First-principles data

Crystal & System & Method & Remark & Switching barrier [meV per formula unit] & Energy of the reversed state relative to the start, with the dopants left in place [meV per formula unit] & Spontaneous polarization (half the charge switched along c) [μC/cm²] \\
\hline
Hf$_{0.5}$Zr$_{0.5}$O$_2$:(Y,H) in the polar Pca2₁ phase, 3.12% cation-site Y and 1.56% anion-site H & stress-free, one quasi-random Zr16Hf15YO63H cell, uniform polarization reversal through the tetragonal structure & r²SCAN+rVV10 & not checked against measurements & 57.9 & 8.0 & 51.8 \\
wurtzite ZnO alloyed with Na and Ga at 4.17% and 4.17% of the cation sites, respectively & stress-free, one quasi-random Zn44Na2Ga2O48 cell, uniform polarization reversal through the layered hexagonal structure & PBEsol & not checked against measurements & 109.2 & 1.8 & 84.8 \\